{"compound": "K2NaIrH6", "space_group": "Fm-3m, cubic", "method": "PBEsol", "lowest optical phonon at the zone centre (negative if imaginary) [cm⁻¹]": 123.3, "mean electronic relative permittivity": 3.539, "long-wavelength refractive index (mean over directions)": 1.881, "birefringence (extraordinary less ordinary index)": 0.000}
{"compound": "ordered Mg0.75Hg0.25O", "space_group": "P3m1, trigonal", "method": "PBEsol", "remark": "doubtful: two programs disagree under PBEsol", "shear modulus (Hill average) [GPa]": 28.81, "Young's modulus (Hill average) [GPa]": 79.57, "elastic constant C44 [GPa]": 19.09, "Poisson's ratio (Hill average)": 0.381, "longitudinal speed of sound in a polycrystal [km/s]": 5.293, "transverse speed of sound in a polycrystal [km/s]": 2.322}
{"compound": "AlPt", "space_group": "Pm-3m, cubic", "system": "using the ScPt cell parameters", "method": "LDA", "bulk modulus [GPa]": 77}
{"compound": "ordered Ba0.5Sr0.5ScSe3", "space_group": "Cm, monoclinic", "method": "optB88-vdW", "volume [Å³ per atom]": 29}
{"compound": "dicobalt carbide", "space_group": "Pnnm, orthorhombic", "method": "WC", "calculated band gap [eV]": 0.0}
{"compound": "SnPbS2", "space_group": "P-3m1, trigonal", "method": "PET-MAD-S 1.6 (machine-learned potential)", "highest zone-centre vibration of the computed cell [cm⁻¹]": 219.2}
{"compound": "Nb2CuCS2", "space_group": "P3m1, trigonal", "system": "under biaxial strain of -1% in the (11-20) plane", "method": "PET-OMat-S (machine-learned potential)", "remark": "without LO-TO splitting", "top optical phonon [cm⁻¹]": 605}
{"compound": "ordered TaW0.5Mo1.5", "space_group": "P4/mmm, tetragonal", "method": "r2SCAN-L", "volume [Å³ per atom]": 17}
{"compound": "RbK2ReO4", "space_group": "I-4", "system": "+1.6% biaxial strain in the (001) plane, other dimensions held", "method": "HSE06", "mean distance to the nearest neighbour [Å]": 2.181, "shortest distance from Re to its first shell of neighbours [Å]": 1.811, "longest distance from Re to its first shell of neighbours [Å]": 1.811}
{"compound": "Na2SrMgBi2", "space_group": "P-4m2, tetragonal", "method": "HSE06", "remark": "without LO-TO splitting", "top optical phonon [cm⁻¹]": 185}
{"compound": "ReMoSSe3", "space_group": "P3m1, trigonal", "method": "LDA", "remark": "doubtful: it includes the strain energy of another functional's geometry", "energy of formation [eV per atom]": -0.5}
{"compound": "Sr2Pd2Ag", "space_group": "Immm, orthorhombic", "system": "shear strain of +2.25% between the [010] and [100] directions", "method": "MACE-MPA-0 (machine-learned potential)", "energy relative to the unstrained cell [meV/atom]": 1.166, "shear stress [GPa]": 0.662}
{"compound": "CaTiF5", "space_group": "C2/c, monoclinic", "method": "HSE06", "largest spin moment on one atom [μB]": 0.763}
{"compound": "PtNiCu6", "space_group": "P4/mmm, tetragonal", "method": "HSE06", "density of states within about 0.2 eV of the Fermi level [states/eV per atom]": 0.304}
{"compound": "NaLiGeF6", "space_group": "P312", "method": "SOGGA11", "mean electron mass [electron masses]": 0.89}
{"compound": "tetragonal platinum(II) sulfide", "system": "shear strain of +2.25% between the [001] and [100] directions", "method": "PBEsol", "energy relative to the unstrained cell [meV/atom]": 0.810, "shear stress [GPa]": 0.632}
{"compound": "LaCuGa6", "space_group": "P4/mmm, tetragonal", "method": "r2SCAN", "volume [Å³ per atom]": 19}
{"compound": "cubic potassium tantalate", "system": "shear strain of +1.2% between the [001] and [110] directions", "method": "PET-OMat-S (machine-learned potential)", "remark": "without LO-TO splitting", "top optical phonon [cm⁻¹]": 513, "measured": "unstrained KTaO3 (cubic perovskite, Pm-3m): highest zone-centre phonon = 838 cm⁻¹ (295 K, infrared reflectance)"}
{"compound": "YInCu2O4", "space_group": "R-3m", "system": "2 + 2 superlattice", "method": "r2SCAN", "mean lattice thermal conductivity at 300 K [W/(m K)]": 12.07, "lattice thermal conductivity across the c axis at 300 K [W/(m K)]": 11.40, "lattice thermal conductivity along the c axis at 300 K [W/(m K)]": 13.42, "mean lattice thermal conductivity at 300 K with a single isotope of each element [W/(m K)]": 12.17}
{"compound": "ordered Hg0.25Zn0.75S0.75Te0.25", "space_group": "P3m1, trigonal", "method": "r2SCAN+D4", "energy of formation [eV per atom]": -0.7}
{"compound": "Hf3Te2", "space_group": "I4/mmm", "system": "+1.5% biaxial strain in the (001) plane", "method": "rVV10", "density of states within about 0.2 eV of the Fermi level [states/eV per atom]": 0.598, "energy relative to the unstrained cell [meV/atom]": 7.090, "mean in-plane stress, positive in tension [GPa]": 2.845}
{"compound": "AgIn2AsS2", "space_group": "I-4m2, tetragonal", "method": "PBEsol", "lowest optical phonon at the zone centre (negative if imaginary) [cm⁻¹]": 37.04}
{"compound": "Cs2SrRuO6", "space_group": "Fm-3m, cubic", "method": "PBEsol", "remark": "without LO-TO splitting", "top optical phonon [cm⁻¹]": 756}
{"compound": "SnCdS2", "space_group": "C2, monoclinic", "method": "r2SCAN", "remark": "doubtful: it relaxed to a cell whose proportions differ from the given one's by over 8%", "volume [Å³ per atom]": 26}